DFT results

Formula, Space group, Functional, 5s orbital population per Sb atom (occupied states), Barycentre of the filled part of the Sb 5s band referenced to the valence band edge Ev [eV], 5p orbital population per Sb atom (occupied states), Barycentre of the filled part of the Sb 5p band referenced to the valence band edge Ev [eV], 2p orbital population per O atom (occupied states), Barycentre of the filled part of the O 2p band referenced to the valence band edge Ev [eV]
LiSb₃O₄Br₂, No. 38, DFT (r2SCAN), 1.7, -6.91, 1.5, -4.39, 5.0, -4.16